DFT results

When a surface Mg atom (bonded to 5 O, and to Cl of the adsorbate; 0.1 Å above the adsorbate-free surface's top heavy atom) beside intact adsorbed MoO2Cl2 on MgO(100) (clean surface) (coverage 0.71 per nm²) is calculated with r2SCAN on r2SCAN+rVV10 geometries (remark: a bond of the surface opens), the Bader charge of Mg (ground state) is 1.68 e and the Bader charge of Mg (with the core hole, counting its charge) is 2.27 e. When one Mg atom on free-standing graphene with a six-atom hole (one ring) whose 6 rim atoms each carry one H (where it lands) is calculated with r2SCAN+rVV10, the Bader charge of Mg is 0.13 e, the Hirshfeld moment of Mg is 0.00 μB, the net spin moment is 0 μB, the shortest Mg-H distance is 3.37 Å and the shortest Mg-C distance is 3.95 Å.